compound & space group & system & functional & result \\
\hline
PbCd4Se5 & No. 44 & +5.4% shear strain between [100] and [010] & HSE06 & mean nearest-neighbour distance 2.686 Å; d_min(Cd–first shell) 2.651 Å; maximum first-shell bond length around cadmium 2.715 Å \\
CsAuPbTe2 & No. 67 & on the lattice of CsAuCdTe2 & HSE06 & mean nearest-neighbour distance 2.965 Å; mean Pb-site bond distance (CN = 4) 3.144 Å \\
CaScZn4 & No. 216 & on the lattice of CaYZn4 & r2SCAN & mean nearest-neighbour distance 2.866 Å; mean Sc-site bond distance (CN = 16) 3.229 Å \\
Cd2HgSnS4 & Pmm2 & on the lattice of Cd2HgZnS4 & HSE06 & mean nearest-neighbour distance 2.474 Å; mean Sn-site bond distance (CN = 4) 2.666 Å \\
CdHfSb & No. 129 & on the lattice of ZnHfSb & r2SCAN & mean nearest-neighbour distance 2.796 Å; mean Cd-site bond distance (CN = 9) 2.993 Å \\
As2Se3 & P-3m1 & +2.4% biaxial strain in the (0001) plane, other dimensions held & HSE06+D3 & mean nearest-neighbour distance 2.658 Å; d_min(Se–first shell) 2.622 Å; maximum first-shell bond length around selenium 2.799 Å \\
MgZn3S3Se & No. 156 & on the lattice of CdZn3S3Se & r2SCAN & mean nearest-neighbour distance 2.389 Å; mean Mg-site bond distance (CN = 4) 2.449 Å \\
Ru2HfGe2 & No. 139 & on the lattice of Co2HfGe2 & r2SCAN & mean nearest-neighbour distance 2.411 Å; mean Ru-site bond distance (CN = 4) 2.325 Å \\
La2YFe3Si6 & C2/m & +1.12% shear strain between [100] and [010] & r2SCAN & mean nearest-neighbour distance 2.499 Å; d_min(Y–first shell) 3.033 Å; maximum first-shell bond length around yttrium 3.482 Å \\
Li2GaO2F & No. 164 & on the lattice of Li2AlO2F & r2SCAN & mean nearest-neighbour distance 1.959 Å; mean Ga-site bond distance (CN = 6) 1.960 Å \\
ilmenite sodium metaniobate & - & +2% biaxial strain in the (0001) plane, other dimensions held & r2SCAN & mean nearest-neighbour distance 2.000 Å; d_min(O–first shell) 1.897 Å; maximum first-shell bond length around oxygen 1.897 Å \\
Sc2Te & No. 139 & +3% biaxial strain in the (001) plane, other dimensions held & r2SCAN & mean nearest-neighbour distance 2.978 Å; d_min(Sc–first shell) 2.970 Å; maximum first-shell bond length around scandium 3.067 Å \\